Ti6Pb2O (space group #164) was studied in DFT-r2SCAN, where its plasma frequency ωp equals 2.13 eV, its rms Fermi velocity ⟨v_F²⟩^(1/2) equals 1.93 ×10⁵ m/s, its ρ0λ product equals 22.1 ×10⁻¹⁶ Ω m², its minimum plasma frequency equals 1.75 eV, its largest intraband plasma frequency equals 2.74 eV and its resistivity–mean free path product along the best axis equals 13.9 ×10⁻¹⁶ Ω m².
Hf3Cu (space group Pm-3n) was studied in DFT-r2SCAN, where its plasma frequency ωp equals 4.05 eV, its rms Fermi velocity ⟨v_F²⟩^(1/2) equals 3.39 ×10⁵ m/s and its ρ0λ product equals 12.2 ×10⁻¹⁶ Ω m².
LaPd2Au2Zn (space group Cmmm) was studied in DFT-r2SCAN, where its plasma frequency ωp equals 4.95 eV, its rms Fermi velocity ⟨v_F²⟩^(1/2) equals 6.61 ×10⁵ m/s, its ρ0λ product equals 14.1 ×10⁻¹⁶ Ω m², its minimum plasma frequency equals 3.50 eV, its largest intraband plasma frequency equals 6.29 eV and its resistivity–mean free path product along the best axis equals 9.69 ×10⁻¹⁶ Ω m².
Sc4GeSe2S (space group #10) was studied in DFT-r2SCAN, where its plasma frequency ωp equals 3.85 eV, its rms Fermi velocity ⟨v_F²⟩^(1/2) equals 5.46 ×10⁵ m/s, its ρ0λ product equals 19.0 ×10⁻¹⁶ Ω m², its minimum plasma frequency equals 3.28 eV, its largest intraband plasma frequency equals 4.36 eV and its resistivity–mean free path product along the best axis equals 15.8 ×10⁻¹⁶ Ω m².